First-principles data

AgAu3Se2 (space group R-3m), gap: HSE06, wavelength: 589, thickness: 500
functional: r2SCAN with spin-orbit coupling, by independent particles and with the shift to HSE06's gap
variation of the optical absorption onset with polarisation (SOC included): 0.00 eV
absorption coefficient α at λ = 589 nm (SOC included): 12.49 per μm
solar cell efficiency limit η_max at 500 nm absorber thickness including spin-orbit interaction: 19.5 %
independent-particle electronic dielectric constant ε∞ with SOC: 10.55

Hg6(PF6)Te4F3 (space group I4/m), gap: HSE06, wavelength: 589, thickness: 500
functional: r2SCAN with spin-orbit coupling, by independent particles and with the shift to HSE06's gap
variation of the optical absorption onset with polarisation (SOC included): 0.27 eV
absorption coefficient α at λ = 589 nm (SOC included): 0.00 per μm
solar cell efficiency limit η_max at 500 nm absorber thickness including spin-orbit interaction: 2.1 %
independent-particle electronic dielectric constant ε∞ with SOC: 5.03
constringence including spin-orbit effects: 9.6